| Formula | Symmetry | Case | Functional | Result | experiment |
|---|---|---|---|---|---|
| orthorhombic AcBiBr | Cmcm, orthorhombic | wavelength: 633, thickness: 10 | r2SCAN | smallest principal value of ħω_p 0.21 eV; reflectance (633 nm) 38 %; −ε_1/ε_2 at 633 nm 0.00; lightness in CIE L*a*b* colour space 65; a* 4; CIELAB b* 6 | - |
| boron sulfide-I | - | - | HSE06 | calculated E_g 3.14 eV | B2S3 (phase not stated): band gap = 3.7 eV |
| trigonal ThOsI | P-3m1, trigonal | - | r2SCAN | ΔE_f -0.85 eV atom⁻¹ | - |
| hexagonal Ba2AgPI2 | P63/mmc, hexagonal | - | an independent-particle absorption spectrum (r2SCAN+rVV10, shifted to HSE06's gap) | Δn(589 nm) 0.408; optical constant n at 589 nm 2.69; calculated absorption onset relative to the band gap 0.00 eV | - |